First-principles data

Within DFT (r2SCAN), tetragonal VFe2Ni9 [No. 123] (remark: metallic, and in good metals electrons carry most of the heat) is found to have a K/μ of 2.00, a longitudinal acoustic velocity of 6.47 km/s, a v_t of 3.54 km/s, a mean sound velocity v_m of 3.95 km/s, a Debye temperature of 531 K and a glass limit of κ_lat of 1.5 W m⁻¹ K⁻¹.
Within r2SCAN+U, orthorhombic BaLa2TiO5 [No. 71] is found to have a K/μ of 2.39, a longitudinal acoustic velocity of 5.58 km/s, a v_t of 2.89 km/s, a mean sound velocity v_m of 3.24 km/s, a Debye temperature of 385 K and a glass limit of κ_lat of 1.0 W m⁻¹ K⁻¹.
tetragonal Ba8Sb4OF2 [No. 139] was studied in r2SCAN+rVV10, where its K/μ equals 1.78, its longitudinal acoustic velocity equals 3.62 km/s, its v_t equals 2.05 km/s, its mean sound velocity v_m equals 2.28 km/s, its Debye temperature equals 210 K and its glass limit of κ_lat equals 0.41 W m⁻¹ K⁻¹.
Within r2SCAN+U, beta-MnO2 [P42/mnm] is found to have a K/μ of 2.11, a longitudinal acoustic velocity of 8.86 km/s, a v_t of 4.78 km/s, a mean sound velocity v_m of 5.33 km/s, a Debye temperature of 756 K and a glass limit of κ_lat of 2.3 W m⁻¹ K⁻¹.